{"compound": "FeInF₅", "space_group": "#63", "method": "PBE+U", "largest spin moment on one atom [μB]": 3.790}
{"compound": "GaP", "space_group": "R-3m", "system": "+1.5% biaxial strain in the (0001) plane, other dimensions held", "experimental value": "unstrained GaP (zinc blende, F-43m): band gap 2.26 eV (indirect)", "method": "HSE06@PBE", "calculated band gap [eV]": 1.55}
{"compound": "Ga₃AsSb₂", "space_group": "#156", "method": "WC", "remark": "doubtful", "density of states within about 0.2 eV of the Fermi level [states/eV per atom]": 0.040}
{"compound": "trigonal LiNbO₃", "experimental value": "electronic permittivity 4.5 (single crystal, at 1060 nm, square of refractive index at 1.06 um)", "method": "PBEsol", "mean electronic relative permittivity": 5.482}
{"compound": "MoTiSe₄", "system": "two-dimensional (2D) nanosheet", "method": "AM05", "density of states within about 0.2 eV of the Fermi level [states/eV per atom]": 0.588}
{"compound": "CuAu-ordered GaAs₀.₅Sb₀.₅", "method": "MACE-MPA-0 (machine-learned potential)", "volume [Å³ per atom]": 26.7}
{"compound": "ordered Ge₀.₇₅Si₁.₂₅C", "space_group": "#156", "system": "pressure: 4.5 GPa", "method": "PBE", "remark": "doubtful: the k-mesh, or the interpolation on it, may be too coarse", "lattice constant a [Å]": 3.334, "lattice constant c [Å]": 17.64, "density [g/cm³]": 3.973, "mean distance to the nearest neighbour [Å]": 1.993, "shortest distance from Si to its first shell of neighbours [Å]": 1.868, "longest distance from Si to its first shell of neighbours [Å]": 2.361}
{"compound": "Mg₂Zn₂TeSe₃", "space_group": "#42", "method": "PBE+D3(BJ)", "electron effective mass [electron masses]": 0.14}
{"compound": "Ga5InN6", "space_group": "P3m1", "method": "LDA", "hole mass (harmonic mean over directions) [m_e]": 0.475}
{"compound": "KFe₂BiAs", "space_group": "#107", "system": "+1.5% biaxial strain parallel to (100)", "method": "WC", "volume [Å³ per atom]": 21.4}
{"compound": "FeCoPdIr", "space_group": "#47", "method": "SevenNet-0 (machine-learned potential)", "bulk modulus [GPa]": 156}
{"compound": "NbAl₅", "space_group": "#164", "method": "PET-MAD-S 1.6 (machine-learned potential)", "elastic constant C44 [GPa]": 13.96, "Poisson's ratio (Hill average)": 0.405, "longitudinal speed of sound in a polycrystal [km/s]": 5.715, "transverse speed of sound in a polycrystal [km/s]": 2.287, "elastic Debye temperature [K]": 303.3}